First-principles data

## ordered HfS0.5Se1.5 in #156, V(Se)[0] (site 6 of 6), supercell of 36 atoms
PBE+D3(BJ) results
theoretical energy gap between occupied and unoccupied states: 0.000 eV

## Sc3Al2GaN6 in #12
DFT (PBE) results
ρ: 4.639 g/cm^3
avg. NN distance r_NN: 2.130 Å
unit-cell parameter a: 5.346 Å
b: 9.258 Å
c-axis length: 5.267 Å
β (conventional cell): 109.8 degrees

## η-AuSn4 in Ccce, (001) surface, 6.7 Å film
rev-vdW-DF2 results
work function: 4.11 eV

## rock-salt ZnO in Fm-3m, (001) surface, 6.4 Å film
PBEsol+D3(BJ) results
surface energy: 1.47 J m-2